{"compound": "outward diffusion of O at the stepped Ir(211) surface", "system": "the most weakly bound atom of an adsorbed layer of 5.5 O atoms/nm² (4 per cell), with the others left on the surface, from its most stable site 2.15 to 4.3 Å deep to that up to 2.15 Å deep", "method": "RPBE + harmonic transition-state theory on rescaled rev-vdW-DF2 geometries and vibrations", "remark": "not checked against measurements", "log10 of the rate coefficient in 1/s at 200 °C": -7.7, "log10 of the rate coefficient in 1/s at 300 °C": -4.0, "log10 of the rate coefficient in 1/s at 400 °C": -1.5}
{"compound": "Cu3Al", "space_group": "Pmmn", "system": "free-standing 0.49 nm diameter [001] nanowire, with the a axis shorter than b, 7 atoms per repeat, as Al2Cu5", "method": "PBEsol on rescaled r2SCAN geometries", "remark": "this method missed its lab check on elements' work functions; partly reconstructed from the ideal cut; run without spin, though it may be magnetic", "work function [eV]": 4.24}
{"compound": "tin interstitial in amorphous La2O3", "system": "Fermi level at mid-gap", "method": "PBEsol on r2SCAN geometries", "remark": "not checked against measurements; a learned potential made the glass; this method may prefer other sites", "ground-state charge state [e]": 2}
{"compound": "CuCl2 surface with (001) orientation", "system": "reaction Cu* + 2 Cl* + 2 CH3SH(g) → Cu vacancy + Cu(SCH3)2(g) + 2 HCl(g) at a top Cu atom (originally bonded to 4 Cl), 1.67 nm² cell", "method": "r2SCAN+rVV10", "remark": "this method missed its lab check on which materials etch; a lower magnetic state may exist", "ΔE_rxn per atom removed (overall reaction) [eV]": 3.58}
{"compound": "a single W adatom on Cu(100) with Ta in a quarter of its top layer", "method": "RPBE", "remark": "the same calculation in r2SCAN+rVV10 missed its lab check on metal adatoms; a lower site may have been missed; the adatom is metastable, as it's lower once it enters or rearranges the surface; the adatom is partly embedded, or the surface buckles under it; the added element's arrangement is assumed", "E_ads (vs. isolated atom, negative = bound) [eV]": -5.751}
{"compound": "amorphous Al2O3 surface at a coverage of 7.2 OH per nm²", "system": "reacted Zr(NEtMe)4 (turned into C12H33N4Zr (with H from the slab, on O)), coverage 0.45 per nm²", "method": "r2SCAN on r2SCAN+rVV10 geometries", "remark": "one small patch, and a learned potential made the glass; the surface is metastable, as it has a lower form; other products may be lower", "vacuum level (VL) shift due to the adsorbate, referenced to the adsorbate-free surface [eV]": -0.51}
{"compound": "the aqueous cleavage of the Si-O bond of Si(OH)3-OSiH3 (a cluster model of SiO2) by H3PO4", "system": "1 further explicit water, etchant at 1 mol/L, associative path", "method": "ωB97M-V/SMD//B3LYP-D4", "remark": "this method missed its lab check; the change with temperature is unreliable", "Gibbs energy of activation at 80 °C taken as the largest increase from the reactants or any preceding minimum [kJ mol⁻¹]": 89.2, "per-bond log10 TST rate (rate in s⁻¹) for 1 M etchant at T = 80 °C": -0.3, "Gibbs energy of activation at 160 °C taken as the largest increase from the reactants or any preceding minimum [kJ mol⁻¹]": 107.1, "per-bond log10 TST rate (rate in s⁻¹) for 1 M etchant at T = 160 °C": 0.0}
{"compound": "adsorbed Mn cluster of size n = 2 on an isolated MoS2 monolayer with a 1/16 fraction of S vacancies in its top S plane", "system": "unreacted with the surface", "method": "rev-vdW-DF2", "remark": "the same calculation in r2SCAN+rVV10 missed its lab check; only one of the forms has an atom in the vacancy; the heaped form may be barely stable, or a saddle; its magnetic state differs between methods; the flat form isn't level", "flat-lying to heaped or upright conversion energy [eV]": 2.23}
{"compound": "beta-Ga2O3(010) bearing 5.8 terminal OH/nm² and 5.8 bridging OH/nm²", "system": "etch step HBr(g) → Br (on 1 Ga) + H (on 1 OH) (HBr splitting its H-Br bond, starting over Ga and O), 1.37 nm² cell", "method": "rev-vdW-DF2//r2SCAN+rVV10", "remark": "not checked against measurements", "E_ads of the reactant (negative if bound) [eV]": -0.36}
{"compound": "ordered Hf0.5Zr0.5O2", "space_group": "#7", "system": "Mg–H defect pair (Mg_Hf–H_i), net spin 1 μB at charge +2 and 0 μB at charge +1, in a metastable form at charge +1", "method": "HISS", "remark": "such values missed their lab check", "Franck–Condon relaxation energy in charge state +2 after a vertical transition from charge state +1 [eV]": 1.47, "Huang–Rhys factor in charge state +2, starting from the geometry of charge state +1": 40, "1D effective phonon energy ħΩ, charge +2, +2/+1 CCD [meV]": 33, "Franck–Condon relaxation energy in charge state +1 after a vertical transition from charge state +2 [eV]": 1.50, "Huang–Rhys factor in charge state +1, starting from the geometry of charge state +2": 39, "1D effective phonon energy ħΩ, charge +1, +2/+1 CCD [meV]": 34}
{"compound": "bare, unpassivated (001) surface of the monoclinic polymorph of HfO2", "system": "surface Hf atom (bonded to 6 O, and to C of the adsorbate; 1.1 Å below the adsorbate-free surface's top heavy atom) beside reacted AlMe2(OiPr) (split into C4H10AlO (on Hf and O) and CH3 (on Hf)), coverage 0.95 per nm²", "method": "PBEsol ΔSCF on r2SCAN+rVV10 geometries", "remark": "its lab check passed, but had no case like this; the surface is metastable, as it has a lower form; other products may be lower; less sure for a transition metal in a compound", "ΔBE(Hf 4f7/2) vs. the substrate peak [eV]": -0.10}
{"compound": "Rh(acac)(cod) adsorbed on Rh(211) precovered with 1.1 acac per nm²", "system": "1.78 nm² cell, acac: acetylacetonate, cod: 1,5-cyclooctadiene", "method": "rev-vdW-DF2", "d(C–O) in the adsorbate [angstrom]": 1.31, "length of the longest Rh-C bond within the adsorbed species [angstrom]": 2.25, "d(C–H) in the adsorbate [angstrom]": 1.16}
{"compound": "rock salt AlN with Li on 2.08% of the cation sites and Si on 4.17% of the cation sites", "system": "stress-free, one quasi-random Al45Si2LiN48 cell", "method": "PBEsol", "remark": "not checked against measurements", "a-axis length [angstrom]": 4.041}
{"compound": "CoF(CO)2 + CO dissociation channel of the isolated CoF(CO)3 molecule", "method": "CCSD(T)//ωB97X-D3(BJ)", "remark": "not checked against measurements; some of this molecule's thresholds have a large triples correction; a ground state's spin is unsure", "dissociation energy at 0 K [eV]": 1.02}
{"compound": "Al3Sc", "space_group": "Pm-3m", "system": "L12 structure, in compression along [111], other stresses relaxed", "method": "r2SCAN", "elastic strain energy per atom under a compressive strain of 0.8% [meV per atom]": 0.7, "elastic strain energy per atom under a compressive strain of 2% [meV per atom]": 4.5, "elastic strain energy per atom under a compressive strain of 4% [meV per atom]": 18.3, "elastic strain energy per atom under a compressive strain of 6% [meV per atom]": 42.3, "elastic strain energy per atom under a compressive strain of 8% [meV per atom]": 77.8, "elastic strain energy per atom under a compressive strain of 10% [meV per atom]": 126.2}
{"compound": "HfSi(210) surface reaction HfBr3* → HfBr2* + Br* (Si-terminated slab, cell edges b < c < a)", "method": "harmonic transition-state theory on rev-vdW-DF2", "remark": "this method missed its lab check on barriers; the saddle has no imaginary mode on a rigid slab", "log₁₀ of the forward rate constant k_f (s⁻¹) at 200 °C": 6.0, "log₁₀ of the forward rate constant k_f (s⁻¹) at 300 °C": 7.1, "log₁₀ of the forward rate constant k_f (s⁻¹) at 400 °C": 7.9, "log10(k_rev/s⁻¹) at 300 °C, per site at unit coverages": 11.5}
{"compound": "clean rutile TiO2(110) surface", "system": "ligand transfer O* + COCl2 → O-COCl* + Cl*, which hands Cl to a top Ti atom (originally bonded to 5 O), 1.15 nm² cell", "method": "rev-vdW-DF2//r2SCAN+rVV10", "remark": "not checked against measurements; sensitive to the slab's thickness", "activation energy from the adsorbed state [eV]": 0.60, "apparent activation barrier relative to the separated reactants [eV]": -0.12, "backward reaction barrier [eV]": 1.90, "overall energy barrier (largest energy rise from any state to any later state) [eV]": 0.60}
{"compound": "a single Au adatom on Ni(100)", "method": "transition-state theory on RPBE", "remark": "the same calculation in r2SCAN+rVV10 missed its lab check on barriers", "single-path hopping rate in the most favourable direction at 25 °C [s⁻¹]": 32000, "single-path hopping rate in the most favourable direction at 100 °C [s⁻¹]": 1.1e+06, "single-path hopping rate in the most favourable direction at 250 °C [s⁻¹]": 6.6e+07, "single-path hopping rate in the most favourable direction at 400 °C [s⁻¹]": 6.3e+08}
{"compound": "NbC (niobium carbide)", "space_group": "#225", "system": "vacancy-mediated La diffusion, on Nb's site, paired with a vacancy of Nb", "method": "optB86b-vdW on r2SCAN geometries", "remark": "the same calculation in r2SCAN missed its lab check; may not be converged with the cell's size; an upper bound", "activation energy of diffusion at a fixed vacancy concentration [eV]": 3.79}
{"compound": "vacuum-separated ZrO2 (001) slab containing 6 cation layers and constructed from the monoclinic structure (space group P21/c)", "system": "2×1 cell, bare, doped with 2 Gd for Zr and 1 O vacancy per 54 Å² cell, dopants in the second cation layer", "method": "LDA on r2SCAN+rVV10 geometries", "remark": "the same calculation in r2SCAN+rVV10 missed its lab check; includes a lasting rearrangement of the host; includes the doped film's leaving its phase with the dopants in the middle", "segregation energy relative to the film center (negative if favorable) [eV per Gd]": -0.162}
{"compound": "bare (110)-oriented tantalum surface", "system": "ordered monolayer of the thiol C11H24OS (R-SH → RS* + ½ H2, R = 11-hydroxyundecyl), 3.72 molecules per nm², 2 per cell", "method": "optB88-vdW on rev-vdW-DF2 geometries", "remark": "this kind of calculation missed its lab check; such changes were mostly too negative; noisy by about 0.05 eV", "coating-induced work function change [eV]": -2.01}
{"compound": "the transition state of the gas-phase protolysis Pt(CH3)3Cp + HI → Pt(CH3)3I + CpH", "system": "singlet path", "method": "ωB97X-D3(BJ)", "forming H–C bond length [angstrom]": 1.28, "Mayer bond order of the incipient H···C bond": 0.50}
{"compound": "4H-SiC(0001), with one OH on each top Si atom", "system": "ordered monolayer of the aminosilane C16H37NSi (O-H* + R-SiMe2(NMe2) → O-SiMe2R* + HNMe2, R = dodecyl), 2.44 molecules per nm², 1 per cell", "method": "rev-vdW-DF2", "remark": "this kind of calculation missed its lab check; on the hexagonally stacked one of this polytype's two terraces; such tilts were far too large", "chain tilt with respect to the substrate normal [°]": 62}
{"compound": "slab of Pca2_1 Hf0.5Zr0.5O2(111) in contact on both sides with the (111) surface of short-circuited rhodium electrodes", "system": "6 cation planes thick, ordered alloy, fcc Rh strained to fit the film, abrupt single-domain model, polarization counted from cubic fluorite, with 1 O added for each outermost cation at its top interface, polarized toward the top interface", "method": "LDA on r2SCAN+rVV10 geometries", "remark": "not checked against measurements; includes any change in the interface's reconstruction", "uncorrected reaction energy for adding oxygen to the stoichiometric interface from O2 at 0 K [eV per O added]": -2.17}